DFT results

compound & space group & case & theory & remark & surface energy γ [J/m2] \\
\hline
SnGeO₄(010) slab & #65 & 10.0 Å thick film & GGA-PBE & - & 1.0 \\
PdSeS(010) slab & #14 & 11.5 Å thick film & GGA-PBE & doubtful: it includes the strain energy of another functional's geometry & 0.5 \\